DFT results

| compound | symmetry | system | functional | remark | result | experiment |
|---|---|---|---|---|---|---|
| Mg2InAl3Te4Se4 | P2 | - | derived from HSE06, and from the study of doping limits (r²SCAN+rVV10, against HSE06's band edges) | - | separation of the n-type and p-type Fermi-level pinning energies 0.83 eV | - |
| trigonal Mg2ZrN2 | P-3m1, trigonal | - | r²SCAN+rVV10 | - | mass density 4.11 g cm⁻³; formation energy with respect to competing phases 96 meV/atom; cohesive energy (E_coh) 5.08 eV atom⁻¹; DOS(EF) 0.24 per eV per atom | - |
| monoclinic Ba8Bi3SbSe2 | C2, monoclinic | - | DFT-r2SCAN | - | ε_elec from r2SCAN 8.42 | - |
| tetragonal OsPt3Si2 | P-4m2, tetragonal | (113) surface plane | DFT-r2SCAN | - | surface energy σ 2.02 J m⁻² | - |
| InSb2Se6 | P-31m | - | r²SCAN+rVV10 | - | heat of formation -0.30 eV atom⁻¹ | - |
| CaFe2O4-type magnesium aluminate | - | - | DFT-r2SCAN | - | heat of formation -3.18 eV atom⁻¹ | MgAl2O4 (Fd-3m): formation enthalpy -2306.2 kJ/mol (298 K) |
| monoclinic La2Sc2SnSiO | C2/m, monoclinic | - | DFT-r2SCAN | - | mass density 5.46 g cm⁻³; formation energy with respect to competing phases 3 meV/atom; cohesive energy (E_coh) 5.38 eV atom⁻¹; DOS(EF) 0.40 per eV per atom | - |
| monoclinic Sr12GdBi11Cu12S36 | Pm, monoclinic | - | DFT-r2SCAN | - | modulus of rigidity (G) 28 GPa; elastic modulus 72 GPa | - |
| rhombohedral LuYSeS | R3m, rhombohedral | (01-12) surface plane | RPBE | - | DFT (RPBE) adsorption energy for N* -0.77 eV | - |
| triclinic KGeNbO5 | P-1, triclinic | - | DFT-r2SCAN | - | average volume per atom 13.6 Å³ per atom | - |
| tetragonal CaMgGa4Te8 | P-4, tetragonal | - | DFT-r2SCAN | - | mass density 4.70 g cm⁻³; formation energy with respect to competing phases 58 meV/atom; cohesive energy (E_coh) 3.04 eV atom⁻¹ | - |
| trigonal LiMgScNb6O11 | P3m1, trigonal | (11-20) surface plane | DFT-r2SCAN | on (11−20), next to Nb | dissociative adsorption barrier of gas-phase CH4 (r2SCAN) 0.27 eV; r²SCAN barrier height ΔE‡ for dissociating adsorbed CH4 0.55 eV; ETS for CH4 dissociation in r2SCAN 0.27 eV; adsorption energy ΔE_ads of CH4 dissociated into neighboring fragments, calculated with r2SCAN -0.64 eV | - |
| Al4N5H3 | P3 | - | DFT-r2SCAN | - | average volume per atom 9.3 Å³ per atom | - |
| monoclinic Sr2Ni2GeP | P2_1, monoclinic | (10-1) surface plane, NSP calculation | DFT-r2SCAN | - | E_vac − EF 2.30 eV | - |
| tetragonal Nb3Cu2Sn2 | P4/mmm, tetragonal | - | DFT-r2SCAN | - | modulus of rigidity (G) 35 GPa; elastic modulus 95 GPa | - |
| BaCdSe2 | Pnma | - | r²SCAN+rVV10 | - | modulus of rigidity (G) 21 GPa; elastic modulus 53 GPa | - |
| triclinic Cu2HgO4 | P-1, triclinic | - | DFT-r2SCAN | - | minimum anti-site pair energy 1.52 eV | - |
| orthorhombic scandium(III) telluride | Fddd, orthorhombic | - | r²SCAN+rVV10 | - | heat of formation -1.44 eV atom⁻¹ | - |
| triclinic Cs4BeGa3Ti3O12(AsO4) | P1, triclinic | - | DFT-r2SCAN | - | bulk modulus 39 GPa | - |
| orthorhombic ZnBeS2 | Pmc2_1, orthorhombic | - | DFT-HSE06 | - | calculated Eg (direct) 4.51 eV | - |
| rhombohedral Ag2Ta4O11 | R-3c, rhombohedral | (11-20) surface plane | r²SCAN+rVV10 | - | VBM depth below vacuum 6.34 eV | - |
| orthorhombic Li4Hg16Zn13Mn2Se32 | Cmm2, orthorhombic | - | r²SCAN+rVV10 | - | mass density 6.64 g cm⁻³; formation energy with respect to competing phases 77 meV/atom; cohesive energy (E_coh) 2.54 eV atom⁻¹; DOS(EF) 0.11 per eV per atom | - |
| trigonal CsY5Ni4Bi4Te2 | P3m1, trigonal | - | r²SCAN+rVV10 | - | average volume per atom 26.3 Å³ per atom | - |
| monoclinic ZnMo2O7 | P2_1, monoclinic | - | DFT-r2SCAN | - | total (electronic + ionic) dielectric constant 7.1 | - |
| monoclinic Li4CdGe2Te3S4 | C2, monoclinic | - | r²SCAN+rVV10 | - | total magnetic moment per atom 0.00 μ_B/atom | - |
| Ca2Ir3Ge5 | Ibam | - | DFT-r2SCAN | - | mass density 9.36 g cm⁻³; formation energy with respect to competing phases 3 meV/atom; cohesive energy (E_coh) 5.13 eV atom⁻¹; DOS(EF) 0.34 per eV per atom | - |
| monoclinic Zr4As2O13 | C2, monoclinic | - | DFT-r2SCAN | - | modulus of rigidity (G) 35 GPa; elastic modulus 89 GPa | - |
| Ta3V3Ni16Si7 | Fmm2 | - | DFT-r2SCAN | - | mass density 8.98 g cm⁻³; formation energy with respect to competing phases -5 meV/atom; cohesive energy (E_coh) 5.55 eV atom⁻¹; DOS(EF) 0.47 per eV per atom | - |
| orthorhombic silicon dichloride | Pnma, orthorhombic | H interstitial | the study of a defect (r²SCAN+rVV10, against HSE06's band edges) | - | H⁺ interstitial formation energy at the valence band edge 0.94 eV; defect formation energy at mid-gap under the most favorable growth conditions 2.28 eV | - |
| Li4Pt7As6 | Im-3m | - | DFT-r2SCAN | with spin-orbit coupling | formation energy with respect to competing phases 34 meV/atom | - |
| RbKPd4 | F-43m | - | DFT-r2SCAN | - | heat of formation 0.01 eV atom⁻¹ | - |
| tetragonal Cs3ThRu4Si2P2 | P4/nmm, tetragonal | - | r²SCAN+rVV10 | - | total magnetic moment per atom 0.00 μ_B/atom | - |